Simulation summary

PBE+SOC predicts that a slab model of the (001) surface of tantalum disilicide (TaSi2) (~8 Å thick, outermost Si replaced by Ge) has a vacuum work function of 4.09 eV.